{"formula": "hexagonal La2O3", "sg": "P-3m1", "case": "Al on La's site next to Y on La's site, charge -1, spin 1/2, about Cs symmetry, nucleus: La with 7 O at 2.36 to 2.72 Å, 6.96 Å from the atom with the most spin", "xc": "DD-PBE0 on HSE06 geometries", "remark": "the isotropic part lacks core polarization", "¹³⁹La isotropic hyperfine coupling constant [MHz]": 12.5, "anisotropic ¹³⁹La hyperfine coupling constant b (A∥ = a + 2b) [MHz]": -0.29}
{"formula": "Al(N(CH3)2)3(g) + F(g) → Al(CH3NCH2)(N(CH3)2)2(g) + HF(g)", "xc": "PBE0-D3(BJ)//ωB97X-D3(BJ)", "enthalpy of reaction at 298 K [kJ mol⁻¹]": -184.6}